Computed values

We ran PBE on Ti2WPdSi4 [Pm] and found that its electronic DOS in a window of about ±0.2 eV centered on the Fermi energy is 0.647 states/eV per atom.
When PtPb [P6_3/mmc] is calculated with PBE, the electronic DOS in a window of about ±0.2 eV centered on the Fermi energy is 0.520 states/eV per atom and the average v_F is 7.503 10⁵ m/s.
We ran TPSS on PdAuSn8 [C222] and found that its electronic DOS in a window of about ±0.2 eV centered on the Fermi energy is 0.377 states/eV per atom.
When MnFeCo2Ni4 [Pmm2] (-2% uniaxial strain along [100]) is calculated with PBEsol, the electronic DOS in a window of about ±0.2 eV centered on the Fermi energy is 1.025 states/eV per atom, the spin polarization around the Fermi energy is -27.42 % and the largest on-site spin moment is 3.058 Bohr magnetons.
When LaPdGa6 [P4/mmm] (-3.6% biaxial strain in the (110) plane, other dimensions held) is calculated with r2SCAN, the electronic DOS in a window of about ±0.2 eV centered on the Fermi energy is 0.257 states/eV per atom.
We ran r2SCAN on Ti2ZrMoSi4 [Pm] and found that its electronic DOS in a window of about ±0.2 eV centered on the Fermi energy is 0.506 states/eV per atom.
We ran LDA on InB3N4 [Pmm2] and found that its electronic DOS in a window of about ±0.2 eV centered on the Fermi energy is 0.117 states/eV per atom.
We ran PBE on CrFe3 [R-3m] (remark: not the ground state) and found that its electronic DOS in a window of about ±0.2 eV centered on the Fermi energy is 1.396 states/eV per atom, its average v_F is 2.991 10⁵ m/s and its spin polarization around the Fermi energy is 11.34 %.